DFT results

r²SCAN molecular dynamics gives the recoil ejection of Mg from the surface of bare MgO(100) modified by 2:1 Cl-for-O replacement (0.7/nm²) (one trajectory following a 12.66 eV push of Mg directly away from the surface along its normal, 4 Mg-O and 1 Mg-Cl bonds holding it, 2.45 Å beneath the uppermost atom, 1.41 nm² cell at 0 K) a kinetic energy of the Mg along the normal (at 52.71 fs) of 2.05 eV, a kinetic energy of the Mg along the normal (at 67.03 fs) of 1.44 eV and a kinetic energy of the Mg along the normal (at 80.79 fs) of 1.20 eV.